| Compound | System | Method | Remark | Result |
|---|---|---|---|---|
| gaseous BH2(OiPr) | name: isopropoxyborane | ωB97M-V//ωB97X-D3(BJ) | not checked against measurements | vertical ionization energy 11.00 eV; ionization energy (adiabatic) 9.96 eV |
| gaseous ZrCl2(OMe) | name: dichloro(methoxo)zirconium | ωB97M-V//ωB97X-D3(BJ) | not checked against measurements | vertical ionization energy 7.38 eV; ionization energy (adiabatic) 7.17 eV; EA (vertical) 0.85 eV; adiabatic electron affinity 0.95 eV; VDE of the anion 0.99 eV |